Calculated properties

Formula	Case	Functional	Remark	Result
Zn substituting for Ga at the Al(001)/GaAs(001) interface, As-terminated	sheet concentration of 1.56×10¹⁴ atoms/cm²	HSE06	the reference site may not be converged; an idealized interface; the same calculation in r2SCAN failed its lab check on Si and Ge	bulk-to-interface segregation energy ΔE$_{seg}$ (GaAs bulk reference) -0.54 eV
Si(111)/Er$_{3}$Si$_{5}$(0001) heterointerface with P atoms occupying Si sites	sheet concentration of 1.3×10¹⁴ atoms/cm²	r2SCAN	a lone dopant may differ; an idealized interface; this method failed its lab check	ΔE$_{seg}$ (bulk Si → interface) -0.80 eV; bulk-to-interface segregation energy ΔE$_{seg}$ (Er$_{3}$Si$_{5}$ bulk reference) 0.05 eV; ΔE for impurity transfer (bulk Si → bulk Er$_{3}$Si$_{5}$) -0.85 eV; ΔΦ$_{Bn}$ (doped − undoped) 0.01 eV
O as an interstitial at the interface of NiSi0.5Ge0.5(10-1) on Si0.5Ge0.5(111)	0.94×10¹⁴ per cm²	r2SCAN	another sort of site lies lower; an idealized interface; this method failed its lab check	bulk-to-interface segregation energy ΔE$_{seg}$ (Si$_{0.5}$Ge$_{0.5}$ bulk reference) -0.58 eV; bulk-to-interface segregation energy ΔE$_{seg}$ (NiSi$_{0.5}$Ge$_{0.5}$ bulk reference) -3.39 eV; ΔΦ$_{Bn}$ (doped − undoped) -0.01 eV
Te in place of Ge at the interface of NiGe(001) on Ge(001)	1.03×10¹⁴ per cm²	HSE06	the contact is strongly strained; the reference site may not be converged; an idealized interface; the same calculation in r2SCAN failed its lab check	ΔE$_{seg}$ (bulk Ge → interface) -2.56 eV; bulk-to-interface segregation energy ΔE$_{seg}$ (NiGe bulk reference) -1.28 eV; ΔE for impurity transfer (bulk Ge → bulk NiGe) -1.28 eV